DFT results

compound & symmetry & case & method & remark & result \\
\hline
HfZrO4 & Pc & Sr on Hf's site next to W on Hf's site, polar orthorhombic phase, Hf and Zr in alternate (001) planes, charge 0, atom: W with 7 O at 1.79 to 2.24 Å, part of the defect & HSE06 ΔSCF on r²SCAN geometries & such values missed their lab check, which had only other elements & ΔE_B(W 4f) relative to W_Hf (q = +2) -0.35 eV \\
c-diindium trioxide & - & nearest-neighbor W_In–Al_In pair, charge +3, on the In site with 6 O at 2.13 to 2.23 Å, atom: W with 6 O at 1.85 to 2.11 Å, part of the defect & r²SCAN ΔSCF & such values missed their lab check, which had only other elements & ΔE_B(W 4f) relative to W_In (q = +3) -0.13 eV; initial-state component of the W 4f XPS chemical shift, referenced to tungsten substituting for indium in the +3 charge state -0.14 eV; final-state relaxation contribution to the W 4f BE shift (reference: W on the In sublattice at charge +3) 0.01 eV \\
monoclinic HfO2(010) between W(110) electrodes with 5.6 more O per nm² & - & W atom (bonded to 1 H at 1.86 Å and 10 W at 2.66 to 3.23 Å; bonded to the added H; 2.1 Å into the electrode from the electrode's outer plane) at interstitial H (3.3 Å into the electrode from the electrode's outer plane) in a stack & r²SCAN ΔSCF & atoms' shifts narrowly missed their lab check; one small model of the interface & W 4f core-level shift (CLS) referenced to the same atom in the defect-free cell 0.11 eV \\
1L WS2 covered by amorphous HfO2 & - & W atom (bonded to 5 S at 2.37 to 2.40 Å; 2.3 Å from the defect's centre; 3.0 Å into the monolayer WS2 from the other interface) at an S vacancy (charge 0; 1.5 Å into the monolayer WS2 from the interface) in a stack & r²SCAN ΔSCF on HSE06+D3(BJ) geometries & atoms' shifts narrowly missed their lab check; one small model of the interface & W 4f core-level shift (CLS) referenced to the same atom in the defect-free cell -0.08 eV \\
monoclinic HfO2 & P21/c & La on Hf's site next to W on Hf's site, charge +1, atom: W with 7 O at 1.86 to 2.24 Å, part of the defect & PBEsol ΔSCF on r²SCAN geometries & such values missed their lab check, which had only other elements & ΔE_B(W 4f) relative to W_Hf (q = +2) -0.33 eV \\